crystal; symmetry; method; result
Hf2Ni5Cu2; C2/m, No. 12; DFT (r2SCAN); "volume-normalised absorption cross-section of a small spherical particle in water over 400–700 nm 15 μm²/μm³; volume-normalised absorption cross-section of a small spherical particle in water over 700–1350 nm 3.8 μm²/μm³"
Ba3As2O6; P-1, No. 2; DFT (r2SCAN); "average QTAIM charge of Ba 1.60 e; average QTAIM charge of As 1.64 e; average QTAIM charge of O -1.35 e"
TbPdSn; Pnma, No. 62; DFT (r2SCAN); "Fermi-level DOS projected onto Tb 5d orbitals (per eV per Tb atom) 0.58; Fermi-level DOS projected onto Pd 4d orbitals (per eV per Pd atom) 0.22; Fermi-level DOS projected onto Sn 5s orbitals (per eV per Sn atom) 0.023; Fermi-level DOS projected onto Sn 5p orbitals (per eV per Sn atom) 0.45"
Y2Ru2Si2C; C2/m, No. 12; DFT (r2SCAN); "Y 4d orbital occupancy per atom 2.1; E_F-referenced center of mass of the occupied Y 4d partial DOS -2.77 eV; Ru 4d orbital occupancy per atom 7.3; E_F-referenced center of mass of the occupied Ru 4d partial DOS -3.32 eV; Si 3p orbital occupancy per atom 2.8; E_F-referenced center of mass of the occupied Si 3p partial DOS -3.48 eV"
YCoBr; P-3m1, No. 164; r2SCAN+rVV10; volume per atom 24 Å³ per atom
ScHf2Ru4Al; R-3m, No. 166; DFT (r2SCAN); "Sc 3d orbital occupancy per atom 1.8; E_F-referenced center of mass of the occupied Sc 3d partial DOS -2.11 eV; Hf 5d orbital occupancy per atom 2.9; E_F-referenced center of mass of the occupied Hf 5d partial DOS -2.56 eV; Ru 4d orbital occupancy per atom 7.5; E_F-referenced center of mass of the occupied Ru 4d partial DOS -2.11 eV"
SrCaAu; Pnma, No. 62; DFT (r2SCAN); volume per atom 32 Å³ per atom
TaPtSi; Pnma, No. 62; DFT (r2SCAN); "optical dielectric constant (real part, 633 nm) 5.9; imaginary dielectric function ε_2(633 nm) 20"